Calculated properties

When the (213̄0) surface plane of Zr₄Ti₃ (P6₃/m) is calculated with DFT (r2SCAN), the workfunction is 3.27 eV.